ScCoC₂ (#129) / r²SCAN / electronic DOS at the Fermi energy 0.11 per eV per atom
CsOsRhP₂ (#119) / HSE / calculated energy gap 0.00 eV
C17H16N2O (P1) / r2SCAN+rVV10 / average Bader volume of C 9.9 Å3 / average Bader volume of H 6.0 Å3 / average Bader volume of O 15.2 Å3 / average Bader volume of N 16.4 Å3
Mg₄Pd₂Ga₃ (#12) / r²SCAN / bulk modulus B 74 GPa
PrPd2Si (Pnma) / r²SCAN / unscreened Drude plasma energy 2.38 eV / lowest bare plasma energy over all polarisations 1.71 eV / lowest volume plasmon energy E_p 13.87 eV / −ε′/ε″ (633 nm) 0.02 / solar energy absorption of an opaque layer 46 % / visible light transmittance of a 10 nm film 25 %
Sc12Ni6Ga (Im-3) / r²SCAN / electric field gradient (EFG) V_zz at scandium nuclei -1.61 ×10²¹ V/m² / EFG asymmetry parameter η at the Sc site 0.56 / magnitude of the Sc quadrupole coupling constant 8.55 MHz / frequency of the uppermost Sc NQR line 1.77 MHz / electric field gradient (EFG) V_zz at nickel nuclei -7.16 ×10²¹ V/m² / EFG asymmetry parameter η at the Ni site 0.78
RbVBr5 (Imm2) / r2SCAN+U+rVV10 / saturation magnetization 0.042 T
C₉H₈N₂O₂S (#4) / r2SCAN+rVV10 shifted to the HSE06 gap / refractive index at 589 nm at 20° to the c axis 1.82 / refractive index for 589 nm light polarised parallel to the b-axis 1.84 / n(589 nm) at 19° from the a axis 1.89
C₁₆H₁₁N₃O₂ (#2) / r2SCAN+rVV10 / average QTAIM charge of C 0.23 e / average QTAIM charge of H 0.09 e / average QTAIM charge of O -1.19 e / average QTAIM charge of N -0.77 e
EuBi₂O₄Br (#123) / r²SCAN / modulus of rigidity (G) 39.0 GPa / Young's modulus of elasticity 98.9 GPa / lateral contraction ratio ν 0.27 / calculated density 8.33 g/cm³ / bulk modulus B 64.0 GPa / A_U 1.5
Ba₂CuAuN (#123) / r2SCAN+rVV10 / Re(ε) at 633 nm -1.2 / Im(ε) at 633 nm 5.1
Y₂Ni₃Cu (#194) / r²SCAN / ΔH_f -0.32 eV atom⁻¹